Formula	Space group	Method	Result
Fe<sub>2</sub>Ru<sub>3</sub>CoAl<sub>6</sub>	No. 38	WC	magnetic moment 0.24 Bohr magnetons per atom
β-tin nitride	-	r2SCAN meta-GGA	V/N 16.7 A^3/atom